We ran DFT (r2SCAN) on Rh3Ir2Pt (P4/mmm) and found that its interband contribution to ε2 at 3 eV is 16 and its interband contribution to ε2 at 5 eV is 4.1.
We ran r2SCAN+rVV10 on Ba2Pd3ZnSb4 (P-4m2) and found that its interband contribution to ε2 at 0.5 eV is 68, its interband contribution to ε2 at 0.75 eV is 33, its interband contribution to ε2 at 1 eV is 22, its interband contribution to ε2 at 1.25 eV is 16, its interband contribution to ε2 at 1.5 eV is 10 and its interband contribution to ε2 at 2 eV is 7.7.
We ran DFT (r2SCAN) on SrLaC4 (C2/m) and found that its interband contribution to ε2 at 3 eV is 1.2 and its interband contribution to ε2 at 5 eV is 2.5.
When SrAu₂Bi₂ (I4/mmm) is calculated with r2SCAN+rVV10, the interband contribution to ε2 at 3 eV is 13 and the interband contribution to ε2 at 5 eV is 7.0.
When MgAu₄ (I4/m) is calculated with DFT (r2SCAN), the interband contribution to ε2 at 3 eV is 7.0 and the interband contribution to ε2 at 5 eV is 4.1.
We ran DFT (r2SCAN) on pentamagnesium digallide (C2/c) and found that its interband contribution to ε2 at 0.5 eV is 91, its interband contribution to ε2 at 0.75 eV is 73, its interband contribution to ε2 at 1 eV is 56, its interband contribution to ε2 at 1.25 eV is 50, its interband contribution to ε2 at 1.5 eV is 48 and its interband contribution to ε2 at 2 eV is 36.
We ran DFT (r2SCAN) on Mg2Pt9Ge (P4/mmm) and found that its interband contribution to ε2 at 0.5 eV is 46, its interband contribution to ε2 at 0.75 eV is 39, its interband contribution to ε2 at 1 eV is 32, its interband contribution to ε2 at 1.25 eV is 27, its interband contribution to ε2 at 1.5 eV is 31 and its interband contribution to ε2 at 2 eV is 36.
When LaAl₄ (Imma) is calculated with DFT (r2SCAN), the interband contribution to ε2 at 3 eV is 14 and the interband contribution to ε2 at 5 eV is 7.7.
We ran DFT (r2SCAN) on Sc₄PtCu₂Ag (R-3m) and found that its interband contribution to ε2 at 0.5 eV is 103, its interband contribution to ε2 at 0.75 eV is 35, its interband contribution to ε2 at 1 eV is 17, its interband contribution to ε2 at 1.25 eV is 10, its interband contribution to ε2 at 1.5 eV is 8.7 and its interband contribution to ε2 at 2 eV is 6.6.
When Nb₃WB₄ (Pm) is calculated with DFT (r2SCAN), the interband contribution to ε2 at 0.5 eV is 44, the interband contribution to ε2 at 0.75 eV is 44, the interband contribution to ε2 at 1 eV is 32, the interband contribution to ε2 at 1.25 eV is 27, the interband contribution to ε2 at 1.5 eV is 23 and the interband contribution to ε2 at 2 eV is 20.
We ran DFT (r2SCAN) on Ag7Zn3 (C2/m) and found that its interband contribution to ε2 at 3 eV is 5.1 and its interband contribution to ε2 at 5 eV is 3.6.
When PdPtAu (P3m1) is calculated with DFT (r2SCAN), the interband contribution to ε2 at 0.5 eV is 96, the interband contribution to ε2 at 0.75 eV is 57, the interband contribution to ε2 at 1 eV is 43, the interband contribution to ε2 at 1.25 eV is 34, the interband contribution to ε2 at 1.5 eV is 26 and the interband contribution to ε2 at 2 eV is 18.
We ran DFT (r2SCAN) on LaHgGe (C2/m) and found that its interband contribution to ε2 at 3 eV is 16 and its interband contribution to ε2 at 5 eV is 9.0.
We ran DFT (r2SCAN) on Sc₆P₅ (C2/m) and found that its interband contribution to ε2 at 3 eV is 11 and its interband contribution to ε2 at 5 eV is 8.1.
We ran DFT (r2SCAN) on Sc₆PdP₂S₃ (C2/m) and found that its interband contribution to ε2 at 0.5 eV is 51, its interband contribution to ε2 at 0.75 eV is 32, its interband contribution to ε2 at 1 eV is 25, its interband contribution to ε2 at 1.25 eV is 18, its interband contribution to ε2 at 1.5 eV is 11 and its interband contribution to ε2 at 2 eV is 6.7.
When Zr₆IrAl₂ (P-62m) is calculated with DFT (r2SCAN), the interband contribution to ε2 at 0.5 eV is 56, the interband contribution to ε2 at 0.75 eV is 35, the interband contribution to ε2 at 1 eV is 25, the interband contribution to ε2 at 1.25 eV is 24, the interband contribution to ε2 at 1.5 eV is 23 and the interband contribution to ε2 at 2 eV is 22.
When Ti6GaSn (Pm-3) is calculated with DFT (r2SCAN), the interband contribution to ε2 at 3 eV is 12 and the interband contribution to ε2 at 5 eV is 8.1.
We ran DFT (r2SCAN) on Pd₆Pt₂Sn (C2/m) and found that its interband contribution to ε2 at 3 eV is 11 and its interband contribution to ε2 at 5 eV is 5.3.
When CaPtZnGa2 (Imm2) is calculated with DFT (r2SCAN), the interband contribution to ε2 at 0.5 eV is 47, the interband contribution to ε2 at 0.75 eV is 27, the interband contribution to ε2 at 1 eV is 28, the interband contribution to ε2 at 1.25 eV is 30, the interband contribution to ε2 at 1.5 eV is 27 and the interband contribution to ε2 at 2 eV is 20.
When AgAuF (P3m1) is calculated with DFT (r2SCAN), the interband contribution to ε2 at 0.5 eV is 0.00, the interband contribution to ε2 at 0.75 eV is 0.00, the interband contribution to ε2 at 1 eV is 0.00, the interband contribution to ε2 at 1.25 eV is 0.03, the interband contribution to ε2 at 1.5 eV is 1.4 and the interband contribution to ε2 at 2 eV is 6.0.
When Y₂IrGa (P4/mmm) is calculated with DFT (r2SCAN), the interband contribution to ε2 at 0.5 eV is 39, the interband contribution to ε2 at 0.75 eV is 45, the interband contribution to ε2 at 1 eV is 29, the interband contribution to ε2 at 1.25 eV is 19, the interband contribution to ε2 at 1.5 eV is 18 and the interband contribution to ε2 at 2 eV is 14.
We ran r2SCAN+rVV10 on Ba2AuBi3 (Pmm2) and found that its interband contribution to ε2 at 3 eV is 9.8 and its interband contribution to ε2 at 5 eV is 6.8.
We ran DFT (r2SCAN) on Pd₂Ag₅Au₄ (P2/m) and found that its interband contribution to ε2 at 3 eV is 7.4 and its interband contribution to ε2 at 5 eV is 4.4.
When YPd₂Zn₅ (Immm) is calculated with DFT (r2SCAN), the interband contribution to ε2 at 0.5 eV is 100, the interband contribution to ε2 at 0.75 eV is 78, the interband contribution to ε2 at 1 eV is 48, the interband contribution to ε2 at 1.25 eV is 34, the interband contribution to ε2 at 1.5 eV is 26 and the interband contribution to ε2 at 2 eV is 9.9.
We ran r2SCAN+rVV10 on Ba₇Bi₂SbO₂ (I4/mmm) and found that its interband contribution to ε2 at 3 eV is 8.6 and its interband contribution to ε2 at 5 eV is 6.7.
When BaAc₂Mn₂O₇ (I4/mmm) is calculated with r2SCAN+U, the interband contribution to ε2 at 0.5 eV is 2.8, the interband contribution to ε2 at 0.75 eV is 4.1, the interband contribution to ε2 at 1 eV is 2.8, the interband contribution to ε2 at 1.25 eV is 4.9, the interband contribution to ε2 at 1.5 eV is 7.2 and the interband contribution to ε2 at 2 eV is 1.7.
When Ca₃PdSi₃ (Cmcm) is calculated with DFT (r2SCAN), the interband contribution to ε2 at 3 eV is 9.5 and the interband contribution to ε2 at 5 eV is 7.1.
When CaPdSi₃ (I4mm) is calculated with DFT (r2SCAN), the interband contribution to ε2 at 0.5 eV is 53, the interband contribution to ε2 at 0.75 eV is 63, the interband contribution to ε2 at 1 eV is 43, the interband contribution to ε2 at 1.25 eV is 26, the interband contribution to ε2 at 1.5 eV is 14 and the interband contribution to ε2 at 2 eV is 13.
When Mg₂Pt₉Bi (P4/mmm) is calculated with DFT (r2SCAN), the interband contribution to ε2 at 0.5 eV is 74, the interband contribution to ε2 at 0.75 eV is 34, the interband contribution to ε2 at 1 eV is 34, the interband contribution to ε2 at 1.25 eV is 41, the interband contribution to ε2 at 1.5 eV is 41 and the interband contribution to ε2 at 2 eV is 36.
When Ni₈PtSi₄B₂ (I-42m) is calculated with DFT (r2SCAN), the interband contribution to ε2 at 3 eV is 12 and the interband contribution to ε2 at 5 eV is 8.6.
When Ti₆Ge₅ (Ibam) is calculated with DFT (r2SCAN), the interband contribution to ε2 at 0.5 eV is 48, the interband contribution to ε2 at 0.75 eV is 33, the interband contribution to ε2 at 1 eV is 29, the interband contribution to ε2 at 1.25 eV is 29, the interband contribution to ε2 at 1.5 eV is 28 and the interband contribution to ε2 at 2 eV is 22.
When Ba₂MgAg₃Zn₄ (P-4m2) is calculated with DFT (r2SCAN), the interband contribution to ε2 at 3 eV is 5.8 and the interband contribution to ε2 at 5 eV is 3.5.